Computed values

SbAsSe4 in Cm, No. 8 | DFT (r2SCAN) (remark: doubtful: it includes the strain energy of another functional's geometry) | mixing enthalpy with respect to C2/m AsSe2 and C2/m SbSe2: 7.196 meV/atom